Within G0W0 with the Bethe-Salpeter equation (from r2SCAN), K3VO4 [I-42m, tetragonal] (remark: estimated for the indirect exciton, with the direct one at 3.94 eV) is found to have a calculated G0W0+BSE optical gap of 3.72 eV.
Within r²SCAN, Nb3AlC [Cmcm, orthorhombic] is found to have a volume per atom of 15.1 Å³ per atom.
Within r²SCAN, KBaSb [F-43m, cubic] is found to have a calculated density of 3.53 g/cm³, a formation energy ΔE_cp relative to the most competing phases of 40 meV atom⁻¹ and an E_coh per atom of 2.79 eV per atom.
Al4TaV3B2O16 [P2/m, monoclinic] was studied in HSE06 (remark: the magnetic order is undecided), where its magnetic moment per atom equals 0.00 μ_B/atom.
The (211) surface of Ge3N4 [I-43d] was studied in r²SCAN (remark: may be polar), where its specific surface energy equals 2.33 J/m2.
Within r²SCAN, Mg6As [C2/m, monoclinic] is found to have a calculated density of 2.37 g/cm³, a formation energy ΔE_cp relative to the most competing phases of 55 meV atom⁻¹, an E_coh per atom of 2.10 eV per atom and a total DOS at the Fermi energy of 0.27 per eV per atom.
Li4SnTe4 [Aea2, orthorhombic] was studied in HSE06, where its formation enthalpy equals -0.84 eV per atom.
Within r²SCAN, a Fe4GeO8(0001) slab [P63mc, hexagonal] (remark: may be polar) is found to have a specific surface energy of 0.96 J/m2.